Computed values

Formula	System	Functional	C–H distance in the transition state, breaking bond [Å]	Magnitude of the imaginary vibrational wavenumber at the saddle point, slab kept rigid [cm^-1]	net QTAIM charge on the adsorbate in the transition state [e]	Zero-point energy correction to the forward activation energy [eV]
reaction Ru(Me-amd)* → Ru(CH3NC(CH3)NCH2)* + H* on Ru(10-15)	Me-amd: N,N'-dimethylacetamidinate	rev-vdW-DF2	1.51	936	-0.22	-0.15